Sr-substituted polar orthorhombic Hf0.5Zr0.5O2 with Sr on 9.38% of cation sites and 4.69% of the O sites vacant to compensate it (stress-free, one quasi-random Zr15Hf14Sr3O61 cell, single domain, axis 1 the long one and 3 along the polarization as counted from fluorite) was studied in DFT-LDA (remark: not checked against measurements), where its stiffness coefficient C44 equals 70 GPa, its stiffness coefficient C55 equals 61 GPa and its stiffness coefficient C66 equals 85 GPa.
Within DFT-LDA, polar orthorhombic (Pca21) HfO2 with Sr on 6.25% of the cation sites and compensating vacancies on 3.12% of the O sites ((111) film at +2% biaxial strain, one quasi-random Hf30Sr2O62 cell, single domain, axis 1 the long one and 3 along the polarization as counted from fluorite) (remark: not checked against measurements; the polar phase is strongly distorted) is found to have a stiffness coefficient C44 of 79 GPa, a stiffness coefficient C55 of 64 GPa and a stiffness coefficient C66 of 70 GPa.
HfO2:Ti (Pca2₁, Ti on 12.5% of cation sites) ((001) film at 0% biaxial strain, one quasi-random Hf28Ti4O64 cell, single domain, axis 1 the long one and 3 along the polarization as counted from fluorite) was studied in r2SCAN meta-GGA (remark: not checked against measurements), where its stiffness coefficient C44 equals 88 GPa, its stiffness coefficient C55 equals 73 GPa and its stiffness coefficient C66 equals 124 GPa.
Zn-substituted polar orthorhombic Hf0.5Zr0.5O2 with Zn on 3.12% of cation sites and 1.56% of the O sites vacant to compensate it ((001) film at 0% biaxial strain, one quasi-random Zr16Hf15ZnO63 cell, single domain, axis 1 the long one and 3 along the polarization as counted from fluorite) was studied in r2SCAN meta-GGA (remark: not checked against measurements), where its stiffness coefficient C44 equals 83 GPa, its stiffness coefficient C55 equals 79 GPa and its stiffness coefficient C66 equals 116 GPa.
Within r2SCAN+rVV10, Er-substituted polar orthorhombic Hf0.5Zr0.5O2 with Er on 6.25% of cation sites and 1.56% of the O sites vacant to compensate it ((111) film at -2% biaxial strain, one quasi-random Hf15Zr15Er2O63 cell, single domain, axis 1 the long one and 3 along the polarization as counted from fluorite) (remark: not checked against measurements) is found to have a stiffness coefficient C44 of 88 GPa, a stiffness coefficient C55 of 89 GPa and a stiffness coefficient C66 of 126 GPa.
polar orthorhombic (Pca21) ZrO2 with Sc on 3.12% of the cation sites and F on 1.56% of the anion sites (stress-free, one quasi-random Zr31ScO63F cell, single domain, axis 1 the long one and 3 along the polarization as counted from fluorite) was studied in r2SCAN+rVV10 (remark: not checked against measurements), where its stiffness coefficient C44 equals 87 GPa, its stiffness coefficient C55 equals 89 GPa and its stiffness coefficient C66 equals 125 GPa.
polar orthorhombic (Pca21) ZrO2 with Er on 6.25% of the cation sites and compensating vacancies on 1.56% of the O sites ((001) film at 0% biaxial strain, one quasi-random Zr30Er2O63 cell, single domain, axis 1 the long one and 3 along the polarization as counted from fluorite) was studied in DFT (PBEsol) (remark: not checked against measurements), where its stiffness coefficient C44 equals 76 GPa, its stiffness coefficient C55 equals 73 GPa and its stiffness coefficient C66 equals 107 GPa.
polar orthorhombic (Pca21) HfO2 with Y on 6.25% of the cation sites and compensating vacancies on 1.56% of the O sites ((001) film at -3% biaxial strain, one quasi-random Hf30Y2O63 cell, single domain, axis 1 the long one and 3 along the polarization as counted from fluorite) was studied in r2SCAN+rVV10 (remark: not checked against measurements), where its stiffness coefficient C44 equals 97 GPa, its stiffness coefficient C55 equals 101 GPa and its stiffness coefficient C66 equals 148 GPa.
Within r2SCAN meta-GGA, polar orthorhombic (Pca21) HfO2 with Gd on 12.5% of the cation sites, Ce on 6.25% of the cation sites and compensating vacancies on 3.12% of the O sites (stress-free, one quasi-random Hf26Gd4Ce2O62 cell, single domain, axis 1 the long one and 3 along the polarization as counted from fluorite) (remark: not checked against measurements; the polar phase is strongly distorted) is found to have a stiffness coefficient C44 of 71 GPa, a stiffness coefficient C55 of 62 GPa and a stiffness coefficient C66 of 72 GPa.
Pr-substituted polar orthorhombic HfO2 with Pr on 12.5% of cation sites and 3.12% of the O sites vacant to compensate it (stress-free, one quasi-random Hf28Pr4O62 cell, single domain, axis 1 the long one and 3 along the polarization as counted from fluorite) was studied in r2SCAN+rVV10 (remark: not checked against measurements; the polar phase is strongly distorted), where its stiffness coefficient C44 equals 78 GPa, its stiffness coefficient C55 equals 66 GPa and its stiffness coefficient C66 equals 87 GPa.
Ba-substituted polar orthorhombic Hf0.5Zr0.5O2 with Ba on 3.12% of cation sites and 1.56% of the O sites vacant to compensate it ((111) film at -3% biaxial strain, one quasi-random Zr16Hf15BaO63 cell, single domain, axis 1 the long one and 3 along the polarization as counted from fluorite) was studied in r2SCAN+rVV10 (remark: not checked against measurements), where its stiffness coefficient C44 equals 93 GPa, its stiffness coefficient C55 equals 100 GPa and its stiffness coefficient C66 equals 130 GPa.
polar orthorhombic (Pca21) Hf0.5Zr0.5O2 with Ge on 6.25% of the cation sites and uncompensated vacancies on 1.56% of the O sites (stress-free, one quasi-random Hf15Zr15Ge2O63 cell, single domain, axis 1 the long one and 3 along the polarization as counted from fluorite) was studied in HSE06 hybrid DFT (remark: not checked against measurements), where its stiffness coefficient C44 equals 83 GPa, its stiffness coefficient C55 equals 69 GPa and its stiffness coefficient C66 equals 107 GPa.